Computed values

compound & symmetry & system & method & remark & result \\
\hline
In-Ga-Zn oxide (amorphous, 4:1:1 metal atomic ratio) & - & In atom (bonded to 5 O at 2.10 to 2.13 Å), quenched, defect-free, sample ID 2 & r²SCAN & such values missed their lab check, which had only other elements; a learned potential made the glass & QCC C_Q for In-115 -140 MHz; asymmetry η$_Q$ of the quadrupole coupling tensor 0.41 \\
thermal ALD of RuAl on Al-terminated RuAl(100) from Ru(acac)2(CO)2, then Al(CH3)3, then H2 & - & doses: 10 Pa for 2 s then 100 Pa for 10 s then 100 Pa for 10 s, with 5 s purges, acac: acetylacetonate & a mean-field microkinetic model on r²SCAN+rVV10//rev-vdW-DF2 (worse than guessing on published processes) & this model missed its lab check; the model has no sink for the precursor's carbon, so any that stays limits growth; saturation is unsure, as dense layers rebuild the surface; the cycles deposit an excess of the co-reactant's metal, with solid Al2O3 favoured; the co-reactant alone keeps depositing its own metal & net Al loading per cycle at T = 400 °C 4.3 atoms/nm²; net Ru loading per cycle at T = 400 °C 0.00 atoms/nm² \\
amorphous InGaZnO4 of low density (4.75 g/cm³) & - & In atom (with a share of the trapped electrons; neighbours O at 2.12, 2.15, 2.18 and 2.32 Å; nearest metal Ga at 2.81 Å; 1.89 Å from the defect) at an O vacancy (charge 0; the missing O was bonded to 1 In and 2 Ga; nearest metals Ga at 1.5 Å, In at 1.9 Å, Ga at 2.7 Å, Zn at 3.2 Å and Zn at 3.3 Å) & r²SCAN & a learned potential made the glass & sphere-projected s population difference for the same atom (defective minus defect-free) 0.08 \\
atomic F adsorbed on Si(100)-(2×1), with one OH and one H on each dimer, and every OH on the same side of the row & - & coverage 0.85 per nm² & r²SCAN+rVV10 & a bond of the surface opens & vacuum level shift upon adsorption -0.03 eV; absolute value of the Hirshfeld magnetic moment on the adsorbate 0.00 μB \\
4H-CSi & - & nickel interstitial, 4H polytype, charge +1, spin 1/2, about Cs symmetry, nucleus: Si with 4 C at 1.85 to 2.00 Å and 1 Ni at 2.26 Å, 2.26 Å from the atom with the most spin & HSE06 & the isotropic part lacks core polarization & isotropic hyperfine constant a(²⁹Si) -1.10 MHz; b(²⁹Si) (A∥ = a + 2b) -5.35 MHz \\
amorphous In-Ga oxide (In:Ga = 2:1) & - & O atom (bonded to 4 In; 3.42 Å from the defect) at an O vacancy (charge 0; the missing O was bonded to 2 In and 1 Ga; nearest metals In at 1.7 Å, In at 1.7 Å, Ga at 2.6 Å, Ga at 3.1 Å and Ga at 3.3 Å) & r²SCAN & not checked against measurements; a learned potential made the glass; it may ionize in a larger cell; with the core hole its sign may differ & initial-state O 1s binding energy relative to the average for oxygen in the defect-free film -0.10 eV; change in the atom's initial-state O 1s binding energy on introducing the defect -0.15 eV \\
β-Si3N4(0001) with 6.0 OH and 6.0 NH per nm² & - & etch step (*N)2(*NH)Si(OH) + HF(g) → (*N)(*NH)SiF(OH) + *NH (HF breaking the Si-N back bond (to *N)), 1.50 nm² cell & transition-state theory on HSE06-D3(BJ)//r²SCAN+rVV10 with a CCSD(T) cluster correction & r2SCAN+rVV10 missed its lab check on barriers; the surface is metastable, as it has a lower form & log10 of the forward rate per vacant site (s⁻¹) from the gas at a reactant partial pressure of 1 Torr and 25 °C -14.4; log10 of the forward rate per vacant site (s⁻¹) from the gas at a reactant partial pressure of 1 Torr and 250 °C -7.3; log10 of the forward rate per vacant site (s⁻¹) from the gas at a reactant partial pressure of 1 Torr and 600 °C -3.5; log10 of the rate constant in s⁻¹ for reaction from the adsorbed state at 25 °C -10.8; log10 of the rate constant in s⁻¹ for reaction from the adsorbed state at 250 °C -1.0; log10 of the rate constant in s⁻¹ for reaction from the adsorbed state at 600 °C 4.1 \\
Pd$_2$Si & P$\bar{6}$2m & palladium vacancy & r²SCAN & this method missed its lab check on diffusion in compounds; the crystal distorts easily, so it may depend on the cell & activation energy for migration within the ab plane 0.90 eV; Q⊥c (formation plus migration), stoichiometric crystal at 300 °C 1.80 eV; migration energy E$_m$ (∥ c) 0.79 eV; E$_a$ of diffusion along [001], formation energy included, stoichiometric material at 300 °C 1.69 eV \\
SiHCl$_3$ adsorbed on Si-terminated PtSi(011) (axes b < a < c) & - & - & rev-vdW-DF2 & this method missed its lab check on binding energies & free energy of adsorption with harmonic vibrational contributions at 200 °C and 10 Pa 0.82 eV; free energy of adsorption with harmonic vibrational contributions at 300 °C and 10 Pa 1.05 eV; free energy of adsorption with harmonic vibrational contributions at 400 °C and 10 Pa 1.28 eV \\
aqueous conversion of [Hf(C4H3O6)(OH)2(H2O)]⁻ (distorted octahedral, singlet, ligand bound by 1 alcohol O and 2 carboxyl O, protonated at alcohol O) to [Hf(C4H3O6)(OH)2(H2O)2]⁻ (pentagonal bipyramidal, singlet, ligand bound by 1 alcohol O and 2 carboxyl O, protonated at alcohol O) & - & balanced by liquid water; ligand, in any protonation state: L-tartrate & LC-ωPBE-D3(BJ)/SMD//B3LYP-D4 with no outer waters & not checked against measurements & ΔG°(25 °C) 16.4 kJ mol⁻¹ \\
Ge-I & - & nitrogen–silicon complex (N$_\text{Ge}$–Si$_\text{Ge}$), using measured cell parameters, net charge -1 & r²SCAN & such values missed their lab check; one k-point can split like atoms by about 0.3 eV & average change in germanium 2p binding energy from its perfect-crystal value for 2 atoms 2.6 Å from the defect center (initial-state approximation) 0.42 eV; initial-state Ge 2p core-level shift ΔE$_B$ with respect to the perfect crystal for the atom at 2.7 Å from the defect centre -0.37 eV; average change in germanium 2p binding energy from its perfect-crystal value for 2 atoms 3.1 Å from the defect center (initial-state approximation) -0.10 eV; initial-state Ge 2p core-level shift ΔE$_B$ with respect to the perfect crystal for the atom at 3.2 Å from the defect centre -0.97 eV; average change in germanium 2p binding energy from its perfect-crystal value for 4 atoms 3.8 Å from the defect center (initial-state approximation) -0.23 eV; initial-state Ge 2p core-level shift ΔE$_B$ with respect to the perfect crystal for the atom at 4.0 Å from the defect centre -0.04 eV \\
AlP & F$\bar{4}$3m & Cu interstitial at the (111) intrinsic stacking fault, defect charge of +1 & r²SCAN (VASP) & - & Bader charge of Cu at the lowest-energy site in the fault 0.0 e; distance from Cu to its nearest P neighbour at the most energetically favourable site in the fault 2.272 Å; Bader charge of Cu far from the fault 0.2 e; shortest nearest-neighbour distance d(Cu–P) at a site remote from the fault 2.386 Å \\